With Boltzmann transport with scattering in proportion to the density of states (r2SCAN's bands fitted to HSE06's, with spin-orbit coupling), we obtain for Cs2Li2TiO4 (P-1) a Seebeck coefficient with 10²¹ electrons per cm³ at 600 K, with scattering in proportion to the density of states of 33 μV/K and a Seebeck coefficient with 10²¹ holes per cm³ at 600 K, with scattering in proportion to the density of states of 155 μV/K.

With scattering in proportion to the density of states in r2SCAN with spin-orbit coupling, we obtain for vacancy-ordered double perovskite Cs2TiI6 (temperature: 600, doping: 21) a Seebeck coefficient with 10²¹ electrons per cm³ at 600 K, with scattering in proportion to the density of states of -128 μV/K and a Seebeck coefficient with 10²¹ holes per cm³ at 600 K, with scattering in proportion to the density of states of 79 μV/K.